| Crystal | Symmetry | Case | Method | Result |
|---|---|---|---|---|
| Pt3Ga | - | (101) film, about 9 Å thick, with Co for the outermost Pt | DFT (PBEsol) | mean NN distance 2.511 Å; thickness between the outermost atoms 6.738 Å; substituent–host NN distance in the slab 2.525 Å |
| Y$_5$Ge$_3$C | P6$_3$/mcm, no. 193 | As atom occupying a Ge lattice site, substitution level 1/12 | r²SCAN+SOC | average DOS within approximately ±0.4 eV of the Fermi level 0.452 states/eV per atom |